| Compound | Symmetry | System | Theory | Remark | Result |
|---|---|---|---|---|---|
| NH2/H-terminated AlN(10-10) (one NH2 on each surface Al, one H on each surface N) | - | band of the N-H stretch of weakly hydrogen-bonded NH bonded to three Al (one mode per cell) at the reacting site before the step N-H* + MoO2Cl2 → N-MoO2Cl* + HCl, 0.9 nm² cell | DFT-PBEsol | not checked against measurements; rough, from few k-points | infrared intensity (per cell, summed over both in-plane directions) 280 km/mol |
| a-InGaZnO (In:Ga:Zn = 1:1:4) | - | O atom (bonded to 1 Ga and 2 Zn at 1.79 to 1.94 Å), defect-free, quenched sample 1 | HSE06 on r2SCAN geometries | such values missed their lab check; a learned potential made the glass | quadrupole coupling C_Q of ¹⁷O 5.44 MHz |
| Sb substituting for one Co atom at a depth of 0.7 Å in Si-terminated CoSi2(111) | - | Sb relaxes off the site | r2SCAN+rVV10 on rescaled rev-vdW-DF2 geometries | the same calculation in rev-vdW-DF2 missed its lab check on pure metals; the thin clean slab is slightly more stable with its upper planes slid; reference state: metastable, as a structure with a displaced host atom lies lower | segregation energy (from the like site 3.8 Å deep, negative if this site is favored) -2.87 eV |
| CH3C(CH2)CHC(CH3)CH2O* + O* -> CH3C(CH)CHC(CH3)CH2O* + OH* on Ru (10-11) | - | - | rev-vdW-DF2 | not checked against measurements | reaction energy (each species adsorbed separately) 0.05 eV |
| gas-phase dissociative electron attachment e⁻ + AlH(NEt2) → AlH⁻ + NEt2 | - | - | CCSD(T)//ωB97X-D3(BJ) | not checked against measurements | thermochemical threshold energy at 0 K 2.25 eV |
| [La(NH3)(H2O)7]³⁺ dissolved in water | - | square antiprismatic, singlet | B3LYP-D4/C-PCM with no outer waters | - | highest harmonic wavenumber 3840 cm-1 |
| zircon-type hafnium silicate | - | Si vacancy (VSi), charge -3, spin 1/2, about Cs symmetry, nucleus: Hf with 8 O at 1.97 to 2.42 Å, 2.13 Å from the atom with the most spin | r2SCAN on HSE06 geometries | this charge is never the stable one; the isotropic part lacks core polarization | isotropic ¹⁷⁷Hf hyperfine coupling a 0.64 MHz; axial ¹⁷⁷Hf hyperfine coupling b (A∥ = a + 2b) 1.40 MHz |
| clean α-Al2O3(0001) slab | - | C atom (bonded to 3 H and C) of intact adsorbed EtOH, coverage 0.73 per nm² | PBEsol ΔSCF on r2SCAN+rVV10 geometries | - | core-level C 1s binding energy (from the vacuum level of the adsorbate-free surface, calibrated to one measured line) 290.49 eV |
| a-InGaZnO (In:Ga:Zn = 2:1:3) | - | In atom (bonded to 6 O; to 5 O without the defect; 3.40 Å from the defect) at an O vacancy holding two H (charge 0; as two H on metals; the missing O was bonded to 1 In, 1 Ga and 2 Zn; nearest metals Ga at 1.9 Å, Zn at 2.1 Å, Zn at 2.1 Å, In at 2.4 Å and Zn at 3.3 Å) | DFT-r2SCAN | such values missed their lab check, which had only other elements; a learned potential made the glass | quadrupole coupling C_Q of ¹¹⁵In 400 MHz; field-gradient asymmetry η 0.34 |
| nickel disilicide (NiSi2) | No. 225 | substrate-free layer, 2.18 nm thick, parallel to the (111) plane, 21 atomic layers, both faces Si-terminated and cut 0.78 Å above the next Ni layer, 300 K, current along [1-21] | RPBE on rescaled r2SCAN geometries | not checked against measurements | ballistic conductance per width 14.8 G₀/nm; ballistic conductance per cross-sectional area 0.519 ×10¹⁵ S/m²; ratio to the bulk's ballistic conductance per area 0.836; ratio to the bulk's conductivity (at the same constant relaxation time) 0.679 |
| silicon (Si) | - | Mn in an interstitial position (Mn_i), in its lowest form at each charge | DFT-HSE06 | - | transition level above the valence band top at a hydrostatic volume change of -1.5% (+1/0) 0.932 eV; transition level above the valence band top at a hydrostatic volume change of +1.5% (+1/0) 1.000 eV; transition level above the valence band top at -2% biaxial strain in the (001) plane in the most favourable orientation (+1/0) 0.786 eV; transition level above the valence band top at -1% strain under uniaxial stress along [110] in the most favourable orientation (+1/0) 0.876 eV; transition level above the valence band top at +1% strain under uniaxial stress along [110] in the most favourable orientation (+1/0) 0.928 eV |
| non-crystalline In-Zn oxide of metal composition In:Zn = 1:3 | - | O atom (bonded to 1 In and 3 Zn; 3.34 Å from the defect) at an O vacancy (charge 0; the missing O was bonded to 3 In and 1 Zn; nearest metals In at 2.0 Å, In at 2.0 Å, In at 2.7 Å, Zn at 2.7 Å and Zn at 2.9 Å) | HSE06 on r2SCAN geometries | such values missed their lab check; a learned potential made the glass; it may ionize in a larger cell | quadrupole coupling C_Q of ¹⁷O -2.54 MHz |